Calculated properties

* CuIn3As2Se2 [P-4m2]: r2SCAN meta-GGA average volume per atom 26.6 Å^3/atom